Task: estimate the r²SCAN+rVV10 result for the band of the antisymmetric Si-O stretch of O bonded to two Si (one mode per cell) at the reacting site after the step SiMe3(NMe2) → SiMe3* + NMe2* on clean low-quartz SiO2(0001) terminated by siloxane bridges (cell covering 1.4 square nanometres) (remark: not checked against measurements; the product may have lower forms).
Answer: out-of-plane IR intensity per cell 190 km/mol

Task: estimate the r²SCAN+rVV10 result for an isolated slab with 6 metal-atom layers built from bulk non-polar Pbcn HfO2 in the (100) orientation (ε∥ = -3% (biaxial), both faces clean, (hkl) in the 4.9 × 5.7 × 5.2 Å setting) (remark: not checked against measurements; it may have no barrier to the lower form; only metastable; the k-mesh can miss a band edge).
Answer: ionisation energy I measured to the upper of the slab's two vacuum levels 7.18 eV, ionisation energy on the lower-vacuum-level side 6.94 eV, electron affinity χ on the side with the higher vacuum level 3.34 eV and E_vac − E_CBM on the side where the vacuum level is lower 3.10 eV